Simulation summary

With HSE06, we obtain for tetragonal MgHg2ZnS4 (magnesium mercury zinc sulfide) in I-4 a calculated band gap E_g of 2.0 eV.

With r2SCAN, we obtain for the (101) surface of LaAgSb2 in P4/nmm a specific surface energy of 0.8 J/m².

Calculations on monoclinic Na2Bi4O7 (sodium bismuth oxide) in C2/c with HSE06 yield a calculated min. direct gap of 3.79 eV and a calculated fundamental gap including spin–orbit effects of 3.79 eV.

Calculations on the (11-23) face of rhombohedral YAl3Ge3 (yttrium aluminum germanide) in R-3 with r2SCAN yield an E_vac − E_F of 3.9 eV.

With r2SCAN, quasi-harmonic to first order, we obtain for orthorhombic Pd-Al compound Pd5Al6 in Immm a r²SCAN orientation-averaged coefficient of linear thermal expansion at room temperature of 12.3 ×10⁻⁶ K⁻¹, a linear thermal expansivity α averaged from 300 K to 1000 K using the r2SCAN meta-GGA of 13.1 ×10⁻⁶ K⁻¹, a r2SCAN-calculated mean Grüneisen constant at room temperature of 2.13 and a constant-volume thermal pressure coefficient at room temperature from the r2SCAN functional of 5.46 MPa/K.

With r2SCAN, we obtain for WAl4 in Cm a middle principal plasma frequency normalised by the highest of 0.69, an α_sol (flat surface) of 49 %, a light transmittance τ_v of a layer of thickness 200 nm under daylight illumination of 0.00 %, a plasmonic figure of merit −ε′/ε″ at 555 nm of 0.00, a reflectivity R(λ = 555 nm) of 51 % and an absolute reflectance anisotropy between polarizations at 555 nm of 7 points.

With r2SCAN, we obtain for Sc2Ni2Tl in P4/mbm a modulus of elasticity in shear of 46 GPa and a tensile modulus of 120 GPa.

With HSE06, we obtain for rhombohedral PbNiF6 (lead nickel fluoride) in R-3 a calculated band gap E_g of 2.9 eV.

Calculations on rhombohedral Cu9S5 with r2SCAN+rVV10 yield a transparency bandwidth above the lowest plasmon energy of 0.00 eV, a width of the hyperbolic energy window of 0.17 eV, a chroma C* of 6, a L* colour parameter of 63, an a* of -3 and a CIE b* of 5.

With r2SCAN, for the best-conducting or the mean polarisation, we obtain for cubic ZrTi3N (zirconium titanium nitride) in Pm-3m (remark: above a zero of ε1 at 1.54 eV that is too damped to count) a lowest plasmon energy for the most conductive or the average polarisation of 12.95 eV.

Calculations on tetragonal BaMg2Ge2 (barium magnesium germanide) in I4/mmm with r2SCAN yield a magnetic moment of 0.0 μB/atom.

Calculations on orthorhombic Cd3Te2Se in Imm2 (temperature: 600, bands: hse06, carriers: holes, doping: 19) with derived from AMSET without the carriers' screening of phonons (r2SCAN's bands fitted to HSE06's, with spin-orbit coupling), and from the phonons' Boltzmann equation (r2SCAN+rVV10) yield a peak p-type ZT at 600 K with the lattice thermal conductivity scaled from 300 K of 0.292.